DFT results

Within PBEsol ΔSCF on r²SCAN geometries, the boron–copper complex (BGa–CuGa) in zinc-blende GaAs (#216) (charge -2, atom: Cu with 4 As at 2.36 to 2.38 Å, part of the defect) (remark: such values missed their lab check, which had only other elements; one k-point can split like atoms by about 0.3 eV) is found to have a Cu 2p core-level shift with respect to Cu_Ga in the -2 charge state of -0.01 eV. Within HSE06 ΔSCF on r²SCAN geometries, Zr on Hf's site next to interstitial Cu in monoclinic HfO2 (P21/c) (charge -1, atom: Cu with 4 O at 1.95 to 2.38 Å, 4 Hf at 2.54 to 2.81 Å and 1 Zr at 2.58 Å, part of the defect) (remark: such values missed their lab check, which had only other elements) is found to have a Cu 2p core-level shift with respect to Cu_Hf in the -3 charge state of 2.40 eV.